First-principles data

Q: What does HSE06@PBE give for ordered In0.25Al0.75P0.5As0.5 in Pmm2 (+1.6% strain along [100], no Poisson relaxation)?
A: The calculated minimum direct band gap is 2.097 eV.